DFT results

Compound, Space group, System, Functional, Remark, Result
NbHf4, P-3m1, at 1.5 GPa, GGA-PBE, -, "near-Fermi-level density of states (DOS, window half-width ≈ 0.2 eV) 0.864 states/eV per atom"
SnTi2Ba3O9, Amm2, -, r2SCAN+rVV10, doubtful: it includes the strain energy of another functional's geometry, ΔEf -3.2 eV per atom
MgPb2TeO6, Fm-3m, +1% biaxial strain in the (001) plane, GGA-PBE, -, crystallographic density Dx 8.265 g cm⁻³; mean distance to the closest neighbouring atom 2.142 Å; d_min(Pb–first shell) 2.858 Å; longest Pb bond length in the first coordination shell 2.884 Å; (001) out-of-plane strain -0.835 %
ordered Ta0.5Nb0.5P, Imm2, "Imm2-ordered, unlike-pair fraction 17%", LDA, -, mean atomic volume 15 A^3/atom